When (110) face of CsCl-type OsAl with an isolated H adatom in each surface cell (102 Å² surface cell) is calculated with r2SCAN (remark: the bare face reconstructs in this cell), the average Os-H bonding distance, added atoms to substrate atoms is 1.63 Å.